First-principles data

Formula  Space group  Theory  net magnetization [μB/atom]
CdAlAsSe  R3m, #160  r²SCAN+rVV10  0.00
MgGa2O4  P21/c, #14  r²SCAN  0.00
Sb3AsTe3  R3m  r²SCAN+rVV10  0.00
Ti2Zn2Al  I4/mmm  r²SCAN  0.00
Cu2CdSnTe2S2  Fmm2, #42  r²SCANh  0.00
RuRh2  I4/mmm, #139  r²SCAN  0.00
CaCuAs  P63/mmc, #194  r²SCAN  0.00
K2BaNb2O7  I4/mmm  r²SCAN  0.00